When a C substitutional on N in aluminum nitride (lowest-energy structure taken separately for each charge) is calculated with DFT-HSE06 (remark: it may have changed its form; not checked against measurements), the thermodynamic transition level ε(+1/0) relative to the valence band maximum under -2% biaxial strain in the (001) plane is 0.906 eV. We ran DFT-HSE06 on a complex of interstitial O and an Al substitutional on Ga in beta-gallium oxide (lowest-energy structure taken separately for each charge) (remark: it may have changed its form; not checked against measurements) and found that its thermodynamic transition level ε(0/-2) relative to the valence band maximum under -2% biaxial strain in the (001) plane is 3.197 eV and its thermodynamic transition level ε(0/-2) relative to the valence band maximum under +2% biaxial strain in the (001) plane is 3.119 eV.